Simulation summary

1. Ga3AlNP3 (Cm): DFT-HSE06 computed band gap 0.22 eV
2. PtNiO2 (R-3m): DFT-PBEsol (remark: not the ground state) electronic DOS in a window of about ±0.2 eV centered on the Fermi energy 0.490 states/eV per atom, average Fermi velocity 3.595 10⁵ m/s, spin polarisation in the vicinity of the Fermi level 64.53 %, maximum local spin moment 0.843 Bohr magnetons
3. CdBiS2Cl (C2/m), (110) surface, 11.3 Å film: MS-PBEl (remark: doubtful: it includes the strain energy of another functional's geometry) surface energy 0.19 J/m^2
4. RuAgF6 (P-31c), point defect O_F, 8.33% O: r2SCAN0 (remark: doubtful) computed largest spacing between adjacent energy levels near the Fermi level 1.997 eV, computed gap between the highest occupied and lowest unoccupied levels 1.997 eV
5. brownmillerite Ca2Al2O5, point defect Ti_Ca, 1 in 8: DFT-r2SCAN net magnetic moment of the simulation cell (spin only) 2 Bohr magnetons, maximum local spin moment 1.472 Bohr magnetons
6. PdCl2, neutral point defect V_Pd in a sheet, 36-atom cell: r2SCAN+rVV10 electron affinity 6.26 eV
7. BaPdCu5P2 (P4/mmm), neutral point defect P_Pd, 36-atom cell: WC electronic DOS in a window of about ±0.4 eV centered on the Fermi energy 0.386 states/eV per atom
8. Co3Ni (R-3m): DFT-HSE06 computed band gap 0.00 eV
9. La3Al2Sn2 (Immm): MACE-MPA-0 (machine-learned potential) atomic volume 28.9 Å^3/atom
10. Y4ZnC2Bi (P-6m2), (11-20) surface, 5.4 Å film: DFT-r2SCAN electronic DOS in a window of about ±0.2 eV centered on the Fermi energy 0.633 states/eV per atom
11. PdBr3 (C2/m): r2SCAN+D3(BJ)-ATM electronic DOS in a window of about ±0.2 eV centered on the Fermi energy 0.949 states/eV per atom
12. Y4AuCu2Zn (R-3m), (10-10) surface plane, 5.7 Å film: DFT-HSE06 computed band gap 0.00 eV
13. AsS (P212121), neutral point defect As_i, 32-atom cell, As-rich: OFR2 (remark: doubtful: it includes the strain energy of another functional's geometry) formation enthalpy 0.75 eV
14. SrGe2O5 (C2/c), point defect Ga_Ge (6-fold site), 1 in 8: DFT-PBEsol energy of substitution 1.37 eV
15. Sc8Ge3BiTe4 (R-3m), neutral point defect Ge_Te (site 2 of 2), 32-atom cell: r2SCAN-L electronic DOS in a window of about ±0.4 eV centered on the Fermi energy 0.226 states/eV per atom
16. Ni4Cu3Zn (I4/mmm), (100) surface plane, 4.0 Å film: r2SCAN+rVV10 surface energy 2.14 J/m^2
17. Sc2HfZn6 (P6/mmm): HISS electronic DOS in a window of about ±0.2 eV centered on the Fermi energy 0.539 states/eV per atom
18. Ta4Mo3 (P6/mmm): DFT-PBEsol computed band gap 0.00 eV
19. BaLaZn2Si2 (P-3m1), Ga substituting for Zn, 1 in 8: DFT-PBEsol electronic DOS in a window of about ±0.4 eV centered on the Fermi energy 0.518 states/eV per atom
20. TaMoS3Se (R3m), neutral point defect Se_S (site 2 of 3), 24-atom cell, from the pure elements: r2SCAN+D3(BJ) formation enthalpy 0.57 eV
21. ordered YSc2PAs1.5Sb0.5 (Cm): r2SCAN-L electronic DOS in a window of about ±0.4 eV centered on the Fermi energy 0.127 states/eV per atom
22. BeZnS2 (Pmn21), (010) surface plane, 14.5 Å film: DFT-PBEsol surface energy 0.60 J/m^2
23. Na2AgPO4 (I-42m), neutral P vacancy, 32-atom cell, from the pure elements: PET-OMat-S (machine-learned potential) formation enthalpy 11.92 eV
24. MgPb2SnSe2S2 (P21/m): DFT-PBEsol (remark: doubtful: the gap is so narrow that the bands may be inverted) harmonic mean of the directional hole effective masses 0.174 m0